Calculated properties

compound & case & theory & remark & closest nonbonded contact between adsorbate B and surface O [Å] & largest change in B-H bond length on adsorption [Å] \\
\hline
B$_2$H$_6$ on fully dehydroxylated α-quartz SiO$_2$(0001), closed by siloxane bridges & coverage 0.70 per nm², intact & r²SCAN+rVV10 & - & 3.10 & 0.004 \\
B$_2$H$_6$/β-Si$_3$N$_4$(0001) adsorption system with site densities of 6.0 per nm² for OH and 6.0 per nm² for NH & coverage 0.67 per nm², intact & r²SCAN+rVV10 & the surface is metastable, as it has a lower form & 2.95 & 0.005 \\